Calculations on Al6Re (Cmcm) (0.2 at.% excess Al) with RPBE + dilute-defect thermodynamics (remark: the same calculation in r2SCAN missed its lab check on diffusion in compounds; a lower path may exist; may not be converged with the cell's size) yield an effective diffusion activation energy along [100] at 300 °C, Re vacancy mechanism, sum of formation and migration energies of 4.00 eV.